DFT results

1. reaction Ti(HCl)CpNCl* → TiCpNCl* + HCl* on N/Ti-terminated TiN(100): optB88-vdW//rev-vdW-DF2 (remark: the same calculation in rev-vdW-DF2 missed its lab check; no saddle was found on the path; a reactant or product has no intact minimum) energy of the highest point on the proposed path relative to the adsorbed reactant 0.21 eV
2. O loss from MoOCl4* to give MoCl4* and O* on the Si-terminated (112) facet of tetragonal-phase MoSi2 already carrying 6.5 Cl adatoms per nm², slab area 1.24 × 10⁻¹⁴ cm² per cell: r2SCAN+rVV10//rev-vdW-DF2 (remark: the same calculation in rev-vdW-DF2 missed its lab check on clean surfaces' barriers; the surface itself rearranges; the layer rearranges into a higher form than its reference, and a lower one may exist; an adsorbed state may be short-lived; may include a further rebuilding of the surface; the barrier may be far too high, as the top wasn't joined to the reactant; no saddle, as the path falls straight to the products) energy of the highest point on the proposed path relative to the adsorbed reactant 0.30 eV
3. the reaction Al(CH3CH(CH2)CH3)2(EtCp)* → Al(CH3CH(CH2)CH3)2* + (EtCp)* on Al/Ir-terminated IrAl(110): rev-vdW-DF2 (remark: this method missed its lab check; an adsorbate's ring lies on the surface, and has nearly left its metal; no saddle was found on the path) energy of the highest point on the proposed path relative to the adsorbed reactant 0.53 eV
4. TiSi(210) surface reaction SiHI2* → SiHI* + I* (Si-terminated slab, cell edges b < c < a): optB88-vdW//rev-vdW-DF2 (remark: the same calculation in rev-vdW-DF2 missed its lab check; a bond is so stretched that an adsorbate may be little more than its pieces; no saddle, as the path falls straight to the products) energy of the highest point on the proposed path relative to the adsorbed reactant 0.06 eV
5. Al(C2H5)–I bond-breaking step Al(C2H5)I* → Al(C2H5)* + I* on Al-terminated D023-ZrAl3(110): rev-vdW-DF2 (remark: this method missed its lab check; no saddle was found on the path) energy of the highest point on the proposed path relative to the adsorbed reactant 0.00 eV
6. the reaction Mo(NH3)I3* → MoI3* + NH3* on Mo/N-terminated β-Mo2N(001): optB88-vdW//rev-vdW-DF2 (remark: the same calculation in rev-vdW-DF2 missed its lab check; close to its periodic image, so may depend on the cell's size; no saddle, as the path falls straight to the products; further bonds break past the saddle) energy of the highest point on the proposed path relative to the adsorbed reactant 0.31 eV
7. Al(CH3)2(Cp)* → Al(CH3)(Cp)* + CH3* on the Al/Ru-terminated RuAl(110) surface: optB88-vdW//rev-vdW-DF2 (remark: the same calculation in rev-vdW-DF2 missed its lab check; an adsorbate's ring lies on the surface, and has nearly left its metal; no saddle was found on the path) energy of the highest point on the proposed path relative to the adsorbed reactant 0.01 eV
8. reaction Ti(N(CH3)2)3(Cp)* → Ti(CH3NCH2)(N(CH3)2)2(Cp)* + H* on Si-terminated C54-TiSi2(111) precovered with 13.2 H per nm², slab area 1.82 × 10⁻¹⁴ cm² per cell: rev-vdW-DF2 (remark: this method missed its lab check on clean surfaces' barriers; the surface itself rearranges; the layer rearranges into a lower form than its reference; the layer has a lower arrangement that the search missed; counts from the reactant's rearranged layer; the top may be too high, as its layer is in a higher form than the reactant's; the search may have missed a lower arrangement of the layer; may include a further rebuilding of the surface; no saddle, and the path may rise further) energy of the highest point on the proposed path relative to the adsorbed reactant 1.12 eV
9. reaction Ti(N(CH3)2)2Cl2* → Ti(CH3NCH2)(N(CH3)2)Cl2* + H* on Al-terminated γ-TiAl(110) precovered with 3.7 N(CH3)2 per nm², slab area 1.37 × 10⁻¹⁴ cm² per cell: r2SCAN+rVV10//rev-vdW-DF2 (remark: the same calculation in rev-vdW-DF2 missed its lab check on clean surfaces' barriers; the energy of spin polarization is rev-vdW-DF2's; the program warned about an electronic state; no saddle was found on the path; the slab's lower magnetic state isn't used) energy of the highest point on the proposed path relative to the adsorbed reactant 1.90 eV, barrier along the proposed path, relative to the gas-phase reactant 1.26 eV
10. loss of one Cl atom from adsorbed AlCl3 to the Mo(110) surface, leaving AlCl2* and Cl*: RPBE//rev-vdW-DF2 (remark: it probably has a faster way to split; no saddle, as the path falls straight to the products; further bonds break past the saddle) energy of the highest point on the proposed path relative to the adsorbed reactant 0.59 eV, barrier along the proposed path, relative to the gas-phase reactant -0.72 eV
11. SiCl3CH3* dissociation to SiCl2CH3* + Cl* on the Ti5Si3(0001) surface exposing both Si and Ti: r2SCAN+rVV10//rev-vdW-DF2 (remark: the same calculation in rev-vdW-DF2 missed its lab check; run without spin, with rev-vdW-DF2's change with spin added; the program warned about an electronic state; no saddle was found on the path) energy of the highest point on the proposed path relative to the adsorbed reactant 0.00 eV, barrier along the proposed path, relative to the gas-phase reactant -1.11 eV
12. the reaction IrCl3* → IrCl2* + Cl* on Si-terminated IrSi(011) (axes b < a < c) precovered with 12.7 H per nm², 1.57 nm² cell: r2SCAN+rVV10//rev-vdW-DF2 (remark: the same calculation in rev-vdW-DF2 missed its lab check on clean surfaces' barriers; it may split as it lands; the barrier may be too high, as the path starts above the reactants' lowest state; no saddle, and the path may rise further) energy of the highest point on the proposed path relative to the adsorbed reactant 1.00 eV
13. reaction Cu(hfac)(vtms)* → Cu(hfac)* + vtms* on Al-terminated θ-CuAl2(001) precovered with 5.5 C2H5 per nm², 1.83 nm² cell, hfac: hexafluoroacetylacetonate, vtms: vinyltrimethylsilane, SiC5H12: optB88-vdW//rev-vdW-DF2 (remark: the same calculation in rev-vdW-DF2 missed its lab check on clean surfaces' barriers; the surface itself rearranges; it may split as it lands; no saddle was found on the path) energy of the highest point on the proposed path relative to the adsorbed reactant 1.22 eV
14. the reaction Ni(acac)* → Ni* + acac* on Ni/Si-terminated NiSi(111), acac: acetylacetonate: optB88-vdW//rev-vdW-DF2 (remark: the same calculation in rev-vdW-DF2 missed its lab check; no saddle was found on the path) energy of the highest point on the proposed path relative to the adsorbed reactant 0.12 eV
15. loss of one H atom from adsorbed SiHF3 to the Rh(100) surface, leaving SiF3* and H*: optB88-vdW//rev-vdW-DF2 (remark: the same calculation in rev-vdW-DF2 missed its lab check; it probably has a faster way to split; no saddle was found on the path) energy of the highest point on the proposed path relative to the adsorbed reactant 0.06 eV, barrier along the proposed path, relative to the gas-phase reactant -0.23 eV
16. reaction AlCpI* → AlI* + (Cp)* on Al-terminated Ni2Al3(10-11): r2SCAN+rVV10//rev-vdW-DF2 (remark: the same calculation in rev-vdW-DF2 missed its lab check; the barrier may be far too high, as the top wasn't joined to the reactant; no saddle, as the path falls straight to the products) energy of the highest point on the proposed path relative to the adsorbed reactant 0.26 eV
17. AlH3(N(CH3)3)* → AlH2(N(CH3)3)* + H* on Ru(0001) precovered with 5.9 Cl per nm², slab area 1.02 × 10⁻¹⁴ cm² per cell: RPBE//rev-vdW-DF2 (remark: no saddle, as the path falls straight to the products; the top lies below the separated reactants or products) energy of the highest point on the proposed path relative to the adsorbed reactant -0.05 eV, barrier along the proposed path, relative to the gas-phase reactant -2.18 eV
18. reaction Ta(NH2)Cp(CO)3* → Ta(NH2)Cp(CO)2* + CO* on N-terminated ε-TaN(10-11): rev-vdW-DF2 (remark: this method missed its lab check; no saddle was found on the path) energy of the highest point on the proposed path relative to the adsorbed reactant 0.20 eV
19. the reaction Hf(NH3)F* → Hf(NH2)(HF)* on Hf/N-terminated HfN(100): optB88-vdW//rev-vdW-DF2 (remark: the same calculation in rev-vdW-DF2 missed its lab check; probably too high; no saddle, and the path may rise further; a reactant or product has no intact minimum) energy of the highest point on the proposed path relative to the adsorbed reactant 2.41 eV
20. reaction Ir(EtCp)(CO)2* → Ir(CO)2* + (EtCp)* on Ir(111) precovered with 5.6 NH per nm², slab area 1.61 × 10⁻¹⁴ cm² per cell: rev-vdW-DF2 (remark: this method missed its lab check on clean surfaces' barriers; the layer rearranges into a higher form than its reference, and a lower one may exist; an adsorbate's ring lies on the surface, and has nearly left its metal; the layer has a lower arrangement that the search missed; the barrier may be too high, as the path starts above the reactants' lowest state; the search may have missed a lower arrangement of the layer; no saddle, and the path may rise further) energy of the highest point on the proposed path relative to the adsorbed reactant 0.76 eV
21. reaction Co(CH3CH(CH3)NC(CH2)NCH(CH3)CH3)(iPr-amd)* → Co(iPr-amd)* + CH3CH(CH3)NC(CH2)NCH(CH3)CH3* on Co/Si-terminated CoSi2(110), iPr-amd: N,N'-diisopropylacetamidinate: optB88-vdW//rev-vdW-DF2 (remark: the same calculation in rev-vdW-DF2 missed its lab check; no saddle was found on the path) energy of the highest point on the proposed path relative to the adsorbed reactant 0.19 eV
22. formation of Me-amd* and Si* from SiC(CH3)(NCH3)2* on the (0001) surface of cobalt, Me-amd: N,N'-dimethylacetamidinate: r2SCAN+rVV10//rev-vdW-DF2 (remark: the same calculation in rev-vdW-DF2 missed its lab check; no saddle was found on the path) energy of the highest point on the proposed path relative to the adsorbed reactant 0.00 eV
23. surface step cyclo[CH(SiI2)CHCHCHCH]* → (Cp)* + SiI2* on the Si-terminated ZrSi2(021) surface (axes c < a < b): rev-vdW-DF2 (remark: this method missed its lab check; the barrier may be far too high, as the top wasn't joined to the reactant; no saddle, as the path falls straight to the products) energy of the highest point on the proposed path relative to the adsorbed reactant 0.26 eV
24. the reaction AlH3(N(CH3)3)* → AlH2(N(CH3)3)* + H* on Al/Sc-terminated Al3Sc(111) precovered with 3.0 (Cp) per nm², 2.03 nm² cell: rev-vdW-DF2 (remark: this method missed its lab check on clean surfaces' barriers; the surface itself rearranges; may include a further rebuilding of the surface; no saddle, as the path falls straight to the products) energy of the highest point on the proposed path relative to the adsorbed reactant 0.09 eV, barrier along the proposed path, relative to the gas-phase reactant -1.18 eV
25. dissociation of adsorbed RuCl4 into RuCl3* and Cl* on the Ru/Si-terminated (110) surface of CsCl-type RuSi at an extra Si precoverage of 14.4 nm⁻², slab area 0.97 × 10⁻¹⁴ cm² per cell: rev-vdW-DF2 (remark: this method missed its lab check on clean surfaces' barriers; no saddle was found on the path; further bonds break past the saddle) energy of the highest point on the proposed path relative to the adsorbed reactant 3.06 eV, barrier along the proposed path, relative to the gas-phase reactant -1.06 eV
26. the reaction SiH3N(CH3)2* → N(CH3)2* + SiH3* on Si-terminated NbSi2(10-12) precovered with 3.9 N(CH3)2 per nm², 1.53 nm² cell: r2SCAN+rVV10//rev-vdW-DF2 (remark: the same calculation in rev-vdW-DF2 missed its lab check on clean surfaces' barriers; an adsorbed state may be short-lived; the layer rearranges into a higher form than its reference, and a lower one may exist; the barrier may be far too high, as the top wasn't joined to the reactant; a lower path, on which other bonds change too, may exist; no saddle, as the path falls straight to the products) energy of the highest point on the proposed path relative to the adsorbed reactant 0.91 eV
27. the reaction cyclo[C(CH3)CH(Si)CHCHCH]* → (MeCp)* + Si* on Sc/Si-terminated ScSi(010) (axes c < a < b): RPBE//rev-vdW-DF2 (remark: no saddle, as the path falls straight to the products) energy of the highest point on the proposed path relative to the adsorbed reactant 0.16 eV
28. reaction AlH2(EtCp)* → AlH2* + (EtCp)* on Al-terminated NiAl(100): r2SCAN+rVV10//rev-vdW-DF2 (remark: the same calculation in rev-vdW-DF2 missed its lab check; an adsorbate's ring lies on the surface, and has nearly left its metal; the barrier may be far too high, as the top wasn't joined to the reactant; no saddle, as the path falls straight to the products) energy of the highest point on the proposed path relative to the adsorbed reactant 0.33 eV